Calculated properties

Crystal; Space group; Method; Result
Ca2CuSn6; Amm2; DFT-r2SCAN; "per-atom electron population of the occupied Cu(3d) states 9.7; DOS-weighted average of E − EF over occupied Cu 3d states -3.66 eV; per-atom electron population of the occupied Sn(5s) states 1.5; DOS-weighted average of E − EF over occupied Sn 5s states -7.22 eV; per-atom electron population of the occupied Sn(5p) states 2.9; DOS-weighted average of E − EF over occupied Sn 5p states -2.69 eV"
LaYO3; C2; DFT-r2SCAN; "per-atom electron population of the occupied La(5d) states 1.2; normalized first moment of the occupied La 5d projected density of states about the VBM -1.86 eV; per-atom electron population of the occupied La(4f) states 0.2; normalized first moment of the occupied La 4f projected density of states about the VBM -0.98 eV; per-atom electron population of the occupied Y(4d) states 1.1; normalized first moment of the occupied Y 4d projected density of states about the VBM -1.84 eV"